crystal  symmetry  case  method  remark  result
Co2HfSi2 (cobalt hafnium silicide)  I4/mmm, no. 139  -  PBEsol  -  density of states within about 0.2 eV of the Fermi level 0.502 states/eV per atom
Au-Zr compound AuZr2  I4/mmm, no. 139  (001)-oriented surface, 22.8 Å film  LDA  -  work function 4.20 eV
Co-Cu compound CoCu2  I4/mmm, no. 139  (110)-oriented surface, 6.9 Å film  revPBE  doubtful: it includes the strain energy of another functional's geometry  surface energy 1.81 J/m2
ScInGaAlS6  R3, no. 146  -  PW91  doubtful: it includes the strain energy of another functional's geometry  formation energy -1.06 eV/atom
YGaSc3InN6  Cm, no. 8  -  PBEsol  -  formation energy -1.30 eV/atom
LaCu2Ge2  I4/mmm  neutral Ge vacancy, 25-atom cell, from the pure elements  PET-OMat-S (machine-learned potential)  -  formation energy 1.93 eV
InBPAs  P3m1  neutral As-on-P antisite, 36-atom cell  PBE  -  density of states within about 0.4 eV of the Fermi level 0.087 states/eV per atom
beta-GaS  P63/mmc  sheet, 2 layers  PBE+D3(BJ)  -  electron effective mass 0.52 m_e